Calculated properties

Crystal; Case; Functional; Remark; Al 2p XPS chemical shift relative to the defect-free host [eV]
α-aluminum oxide; Sn substitutional on Al, charge +1, atom: Al with 6 O at 1.83 to 2.04 Å, 2.8 Å from the defect; PBEsol ΔSCF on r2SCAN geometries; such values missed their lab check, which had only other elements; 0.59